| Formula | Space group | System | Theory | Result |
|---|---|---|---|---|
| Si3GeN4O2 | P1 | - | DFT (r2SCAN) | mean electron mass 0.49 electron masses |
| SnBaS₂(010) slab | P2₁/c | 12.5 Å thick | SevenNet-0 (machine-learned potential) | surface energy 0.1 J/m² |